DFT results

Ta11NbSe48I4 (P2); HSE06 (remark: doubtful: the cells may differ in a second way, such as a distortion that only some of them made, so their differences needn't come from the stated change); theoretical VBM–CBM gap: 0.70 eV
Bi2GeO5 (Cmc21); GW (G0W0 from HSE06); theoretical VBM–CBM gap: 4.09 eV; vs expt.: Bi2GeO5 (orthorhombic, Cmc21): optical gap = 3.35 eV (powder, nanostructure, from absorption edge near 370 nm, nanosheet microflowers, UV-vis diffuse reflectance)
GeSi5 (P2/c), (001) surface, 16.4 Å film, hydrogen-capped; sX-LDA (remark: doubtful: the cell's symmetry or starting geometry may have kept it from a lower structure); theoretical VBM–CBM gap: 1.08 eV
Rb3Bi, (110)-cut slab, about 10 Å thick, with K for the outermost Rb; LDA; theoretical VBM–CBM gap: 0.00 eV
InGa2BAs4 (Cm); HSE03; theoretical VBM–CBM gap: 0.45 eV
HgZn4STe4 (F222); CAM-B3LYP; theoretical VBM–CBM gap: 4.31 eV
Mn2Co4Ga2C (I4/mmm), (101) surface, 4.2 Å film; HSE06; theoretical VBM–CBM gap: 0.00 eV
BaCuBi (P-6m2), (11-20) surface, 6.9 Å film; r²SCAN; theoretical VBM–CBM gap: 0.15 eV